rev-vdW-DF2 gives the band of the Ge-Si stretch of SiH3 bonded to Ge (one mode per cell) at the reacting site after the step SiH3CH3(g) → SiH3* + CH3* (at neighbouring atoms of two dimers in one row (bare Ge and bare Ge)) on Si(001)-2×1 with all other surface sites capped by H (A_cell = 2.4 nm²) (remark: the product may have lower forms) a harmonic frequency of 336 cm^-1.

DFT (PBEsol) predicts that the band of the symmetric C-H stretch of CH3 bonded to Si (12 modes per cell) on α-cristobalite SiO2(101) with OSi(CH3)3 and OH surface densities of 2.4 and 2.4 nm⁻², respectively (A_cell = 1.6 nm²) (remark: such values missed their lab check in r2SCAN+rVV10; one of several forms of this termination) has a harmonic vibrational frequency (intensity-weighted average) of 2953 cm^-1.